Simulation summary

* SiO2 on (110) silicon, Si atom (bonded to 3 Si at 2.33 to 2.36 Å; 2.2 Å from the defect's centre; 2.9 Å into the Si from the interface) at a Si vacancy (charge -1; spin moment 1 μB; 2.9 Å into the Si from the interface) in a stack: r²SCAN ΔSCF on HSE06 geometries (remark: atoms' shifts narrowly missed their lab check; one small model of the interface; the mean of any spin-split line; includes a move of the unpaired electrons, which photoemission may not show; the frozen core made Si's shifts 12% too large in test molecules) Si 2p binding energy shift with respect to the average in the interior of defect-free silicon -1.12 eV